crystal; symmetry; system; functional; remark; result
beta-Ga2O3; C2/m; vacancy-Si pair (V(O)–Si(Ga)); HSE06 hybrid DFT; -; "metastable (2+/+) CTL above the VBM 2.15 eV; metastable (2+/+) CTL below the CBM 2.03 eV"
monoclinic ZrO2; P2_1/c; Zr vacancy (V(Zr)); r2SCAN meta-GGA; "the host may rearrange around v_Zr(-1); v_Zr can rearrange into a lower defect"; metastable (-/2-) CTL above the VBM 1.31 eV